| compound | case | functional | remark | bond dissociation energy at 0 K [eV] |
|---|---|---|---|---|
| the gas-phase dissociation Mo(CO)4(CNMe) → Mo(CO)3(CNMe) + CO | CNMe: methyl isocyanide | PBE0-D3(BJ)//ωB97X-D3(BJ) | not checked against measurements | 1.70 |
| the gas-phase dissociation CuI2 → CuI + I | - | PBE0-D3(BJ)//ωB97X-D3(BJ) | not checked against measurements; the double hybrid and the other functionals disagree | 1.91 |
| bond scission in a free InF(NH$_{2}$) molecule to form InF and NH$_{2}$ | - | ωB97M-V//ωB97X-D3(BJ) | not checked against measurements | 0.82 |
| bond scission in a free PH(OH) molecule to form PH and OH | - | B2GP-PLYP-D3(BJ)//ωB97X-D3(BJ) | not checked against measurements | 3.74 |
| gas-phase dissociation MoCl4(NCMe)2 → MoCl3(NCMe)2 + Cl | NCMe: acetonitrile | B2GP-PLYP-D3(BJ)//ωB97X-D3(BJ) | not checked against measurements | 2.96 |
| gas-phase bond fission of YH$_{3}$ yielding YH$_{2}$ + H | - | B2GP-PLYP-D3(BJ)//ωB97X-D3(BJ) | not checked against measurements | 2.96 |
| bond scission in a free Zr(SiH$_{3}$)Cl$_{3}$ molecule to form ZrCl$_{3}$ and SiH$_{3}$ | - | r²SCAN-D4//ωB97X-D3(BJ) | not checked against measurements | 2.23 |
| gas-phase dissociation GaMe2(O2CH) → GaMe2 + O2CH | - | CCSD(T)//ωB97X-D3(BJ) | not checked against measurements | 5.29 |